With r2SCAN+rVV10, we obtain for Mg1 Ni1 Pt1 S4 Zn1 (space group #25) a cell volume per atom of 18.9 A^3/atom.